First-principles data

Mo4S7Te (space group P3m1), neutral Mo vacancy (site 3 of 4), 36-atom cell, from the pure elements
functional: MACE-MPA-0+D3(BJ) (machine-learned potential)
remark: doubtful
defect formation enthalpy ΔHf: 5.49 eV